First-principles data

At the HSE06 hybrid DFT level, germanium on the gallium site (next to 2 As and 2 P) in monoclinic Ga3Al4PAs6 (space group #8) (substituted fraction x = 1/6) shows a calculated widest gap near the Fermi level of 1.258 eV and a calculated gap between filled and empty levels of 0.000 eV.
According to rev-vdW-DF2, triclinic SrCaPd2CuGe3 (space group #1) has a density of states within about 0.4 eV of the Fermi level of 0.549 states/eV per atom.
According to r²SCAN+rVV10, manganese on the nickel site in Heusler LiNi2Ge (space group #225) (substituted fraction x = 1/16) has a substitution energy of 0.3 eV.
According to SevenNet-0 (machine-learned potential), rhombohedral Pt2NiAl4 (space group #166) (remark: without LO-TO splitting) has a highest zone-center phonon of 273 cm⁻¹.
At the r2SCAN meta-GGA level, cubic Ba2IrO6 (space group #225) shows a volume of 15 Å³ per atom.
According to OFR2, Ir substituting for Pt (next to 6 Pt and 6 Rh) in Rh5Pt7 (space group C2/m) (1 in 21) (remark: doubtful: it includes the strain energy of another functional's geometry) has a substitution energy of 0.1 eV.
According to GGA-PBEsol, hexagonal La3RhPt2In3 (space group #189) has a formation energy of -0.9 eV per atom.
According to rVV10, a two-dimensional (2D) nanosheet of triclinic WReS4 (space group #2) (1L) has an ionization energy of 5.9 eV.
According to r2SCAN meta-GGA, nickel on the silver site in rhombohedral AgInSe2 (space group #166) (substituted fraction x = 1/7) has a lattice constant a of 3.967 Å, a lattice constant c of 19.55 Å, a mean distance from the doped site to its 6 nearest neighbours of 2.675 Å and a change in volume per atom of -1.574 %.
According to r2SCAN meta-GGA, the neutral fluorine vacancy in orthorhombic Ca3SnF2 (space group #63) (supercell of 24 atoms) has a net spin moment of the cell of 1 μB and a largest spin moment on one atom of 0.042 μB.
According to SevenNet-l3i5+D3(BJ) (machine-learned potential), oxygen on the nitrogen site (site 4 of 4) in monoclinic YSc4GaN6 (space group #10) (substituted fraction x = 1/12) has a substitution energy of -2.9 eV.
At the HSE12s level, monoclinic Hf7PdN8 (space group #8) (two solute atoms far from each other) (remark: doubtful: a label or description may not fit the structure that was computed) shows a density of states within about 0.4 eV of the Fermi level of 0.183 states/eV per atom.